{"compound": "Rb3AuHCl", "space_group": "P2_1/m, #11", "method": "r2SCAN+rVV10 shifted to the HSE06 gap", "onset of direct absorption at 1 per μm [eV]": 3.27, "theoretical onset above band gap [eV]": 0.08, "onset of direct absorption at 10 per μm [eV]": 3.76, "direct absorption at 589 nm [per μm]": 0.00, "efficiency of an ideal solar cell 0.5 μm thick by direct absorption [%]": 2.4}
{"compound": "Rb3TeO3F3", "space_group": "R3, #146", "method": "r2SCAN shifted to the HSE06 gap", "onset of direct absorption at 1 per μm [eV]": 5.00, "theoretical onset above band gap [eV]": 0.33, "onset of direct absorption at 10 per μm [eV]": 5.96, "direct absorption at 589 nm [per μm]": 0.00, "efficiency of an ideal solar cell 0.5 μm thick by direct absorption [%]": 0.0}
{"compound": "CaCl2-type CaBr2", "space_group": "Pnnm", "method": "r2SCAN+rVV10 shifted to the HSE06 gap", "onset of direct absorption at 1 per μm [eV]": 6.28, "theoretical onset above band gap [eV]": 0.35, "onset of direct absorption at 10 per μm [eV]": 6.69, "direct absorption at 589 nm [per μm]": 0.00, "efficiency of an ideal solar cell 0.5 μm thick by direct absorption [%]": 0.0}
{"compound": "Rb3SmP2S8", "space_group": "P2_1, #4", "method": "r2SCAN+rVV10 shifted to the HSE06 gap", "remark": "4f levels left out", "onset of direct absorption at 1 per μm [eV]": 3.72, "theoretical onset above band gap [eV]": 0.58, "onset of direct absorption at 10 per μm [eV]": 4.45, "direct absorption at 589 nm [per μm]": 0.00, "efficiency of an ideal solar cell 0.5 μm thick by direct absorption [%]": 0.7}
{"compound": "PbMn2I6", "space_group": "C2/m, #12", "method": "r2SCAN+U+rVV10 shifted to the HSE06 gap", "onset of direct absorption at 1 per μm [eV]": 3.75, "theoretical onset above band gap [eV]": 0.44, "onset of direct absorption at 10 per μm [eV]": 3.88, "direct absorption at 589 nm [per μm]": 0.00, "efficiency of an ideal solar cell 0.5 μm thick by direct absorption [%]": 0.5}
{"compound": "CsMgCl3·6H2O", "space_group": "C2/c, #15", "method": "r2SCAN shifted to the HSE06 gap", "onset of direct absorption at 1 per μm [eV]": 6.70, "theoretical onset above band gap [eV]": 0.29, "onset of direct absorption at 10 per μm [eV]": 7.45, "direct absorption at 589 nm [per μm]": 0.00, "efficiency of an ideal solar cell 0.5 μm thick by direct absorption [%]": 0.0}
{"compound": "CsYbCoO3", "space_group": "Cmcm", "method": "r2SCAN+U shifted to the HSE06 gap", "onset of direct absorption at 1 per μm [eV]": 3.64, "theoretical onset above band gap [eV]": 0.12, "onset of direct absorption at 10 per μm [eV]": 3.81, "direct absorption at 589 nm [per μm]": 0.00, "efficiency of an ideal solar cell 0.5 μm thick by direct absorption [%]": 0.8}
{"compound": "Y2Zr2O5S2", "space_group": "I4/mmm, #139", "method": "r2SCAN shifted to the HSE06 gap", "onset of direct absorption at 1 per μm [eV]": 4.07, "theoretical onset above band gap [eV]": 0.68, "onset of direct absorption at 10 per μm [eV]": 4.84, "direct absorption at 589 nm [per μm]": 0.00, "efficiency of an ideal solar cell 0.5 μm thick by direct absorption [%]": 1.0}
{"compound": "BaY6Si3B6O24F2", "space_group": "P3m1, #156", "method": "r2SCAN shifted to the HSE06 gap", "onset of direct absorption at 1 per μm [eV]": 7.23, "theoretical onset above band gap [eV]": 0.17, "onset of direct absorption at 10 per μm [eV]": 7.98, "direct absorption at 589 nm [per μm]": 0.00, "efficiency of an ideal solar cell 0.5 μm thick by direct absorption [%]": 0.0}
{"compound": "Rb3AcSb2O6", "space_group": "P-3m1, #164", "method": "r2SCAN shifted to the HSE06 gap", "onset of direct absorption at 1 per μm [eV]": 4.40, "theoretical onset above band gap [eV]": 0.36, "onset of direct absorption at 10 per μm [eV]": 4.40, "direct absorption at 589 nm [per μm]": 0.00, "efficiency of an ideal solar cell 0.5 μm thick by direct absorption [%]": 0.0}
{"compound": "Rb5AsS4Cl2", "space_group": "Amm2", "method": "r2SCAN+rVV10 shifted to the HSE06 gap", "onset of direct absorption at 1 per μm [eV]": 3.85, "theoretical onset above band gap [eV]": 0.48, "onset of direct absorption at 10 per μm [eV]": 4.34, "direct absorption at 589 nm [per μm]": 0.00, "efficiency of an ideal solar cell 0.5 μm thick by direct absorption [%]": 0.5}
{"compound": "Ca4FeO5", "space_group": "C2/m, #12", "method": "r2SCAN+U shifted to the HSE06 gap", "onset of direct absorption at 1 per μm [eV]": 4.56, "theoretical onset above band gap [eV]": 1.11, "onset of direct absorption at 10 per μm [eV]": 5.22, "direct absorption at 589 nm [per μm]": 0.00, "efficiency of an ideal solar cell 0.5 μm thick by direct absorption [%]": 0.0}
{"compound": "La4Zr3O12", "space_group": "P-1", "method": "r2SCAN shifted to the HSE06 gap", "onset of direct absorption at 1 per μm [eV]": 5.55, "theoretical onset above band gap [eV]": 0.34, "onset of direct absorption at 10 per μm [eV]": 6.00, "direct absorption at 589 nm [per μm]": 0.00, "efficiency of an ideal solar cell 0.5 μm thick by direct absorption [%]": 0.0}
{"compound": "rubidium strontium orthophosphate", "space_group": "Pnma, #62", "method": "r2SCAN shifted to the HSE06 gap", "onset of direct absorption at 1 per μm [eV]": 7.74, "theoretical onset above band gap [eV]": 0.70, "onset of direct absorption at 10 per μm [eV]": 8.44, "direct absorption at 589 nm [per μm]": 0.00, "efficiency of an ideal solar cell 0.5 μm thick by direct absorption [%]": 0.0}
{"compound": "KDyS2", "space_group": "R-3m, #166", "method": "r2SCAN+rVV10 shifted to the HSE06 gap", "remark": "4f levels left out", "onset of direct absorption at 1 per μm [eV]": 3.97, "theoretical onset above band gap [eV]": 0.76, "onset of direct absorption at 10 per μm [eV]": 4.05, "direct absorption at 589 nm [per μm]": 0.00, "efficiency of an ideal solar cell 0.5 μm thick by direct absorption [%]": 0.0}
{"compound": "zinc hexafluorostannate", "space_group": "R-3, #148", "method": "r2SCAN shifted to the HSE06 gap", "onset of direct absorption at 1 per μm [eV]": 7.01, "theoretical onset above band gap [eV]": 0.65, "onset of direct absorption at 10 per μm [eV]": 7.75, "direct absorption at 589 nm [per μm]": 0.00, "efficiency of an ideal solar cell 0.5 μm thick by direct absorption [%]": 0.0}
{"compound": "LiSrAuS2", "space_group": "P2/c, #13", "method": "r2SCAN shifted to the HSE06 gap", "onset of direct absorption at 1 per μm [eV]": 3.56, "theoretical onset above band gap [eV]": 0.56, "onset of direct absorption at 10 per μm [eV]": 3.75, "direct absorption at 589 nm [per μm]": 0.00, "efficiency of an ideal solar cell 0.5 μm thick by direct absorption [%]": 1.1}
{"compound": "YSc2AlS6", "space_group": "R3, #146", "method": "r2SCAN shifted to the HSE06 gap", "onset of direct absorption at 1 per μm [eV]": 3.16, "theoretical onset above band gap [eV]": 0.41, "onset of direct absorption at 10 per μm [eV]": 3.33, "direct absorption at 589 nm [per μm]": 0.00, "efficiency of an ideal solar cell 0.5 μm thick by direct absorption [%]": 2.6}
{"compound": "CaSnF6", "space_group": "P312", "method": "r2SCAN shifted to the HSE06 gap", "onset of direct absorption at 1 per μm [eV]": 8.24, "theoretical onset above band gap [eV]": 0.21, "onset of direct absorption at 10 per μm [eV]": 8.59, "direct absorption at 589 nm [per μm]": 0.00, "efficiency of an ideal solar cell 0.5 μm thick by direct absorption [%]": 0.0}
{"compound": "CsRb2Tl3Br6", "space_group": "C2/m, #12", "method": "r2SCAN+rVV10 shifted to the HSE06 gap", "onset of direct absorption at 1 per μm [eV]": 4.36, "theoretical onset above band gap [eV]": 0.38, "onset of direct absorption at 10 per μm [eV]": 4.91, "direct absorption at 589 nm [per μm]": 0.00, "efficiency of an ideal solar cell 0.5 μm thick by direct absorption [%]": 0.0}
{"compound": "RbLiUCl6", "space_group": "P-31c, #163", "method": "r2SCAN+U shifted to the HSE06 gap", "onset of direct absorption at 1 per μm [eV]": 3.33, "theoretical onset above band gap [eV]": 0.02, "onset of direct absorption at 10 per μm [eV]": 4.89, "direct absorption at 589 nm [per μm]": 0.00, "efficiency of an ideal solar cell 0.5 μm thick by direct absorption [%]": 0.4}
{"compound": "NaGaHfCl6", "space_group": "P-31c", "method": "r2SCAN+rVV10 shifted to the HSE06 gap", "onset of direct absorption at 1 per μm [eV]": 3.95, "theoretical onset above band gap [eV]": 0.35, "onset of direct absorption at 10 per μm [eV]": 4.16, "direct absorption at 589 nm [per μm]": 0.00, "efficiency of an ideal solar cell 0.5 μm thick by direct absorption [%]": 0.1}
{"compound": "potassium hexafluoroiodate(V)", "space_group": "R-3, #148", "method": "r2SCAN shifted to the HSE06 gap", "onset of direct absorption at 1 per μm [eV]": 5.19, "theoretical onset above band gap [eV]": 0.09, "onset of direct absorption at 10 per μm [eV]": 5.19, "direct absorption at 589 nm [per μm]": 0.00, "efficiency of an ideal solar cell 0.5 μm thick by direct absorption [%]": 0.0}
{"compound": "C7H7BrN2O", "space_group": "P-1, #2", "method": "r2SCAN+rVV10 shifted to the HSE06 gap", "onset of direct absorption at 1 per μm [eV]": 3.60, "theoretical onset above band gap [eV]": 0.12, "onset of direct absorption at 10 per μm [eV]": 3.93, "direct absorption at 589 nm [per μm]": 0.00, "efficiency of an ideal solar cell 0.5 μm thick by direct absorption [%]": 1.0}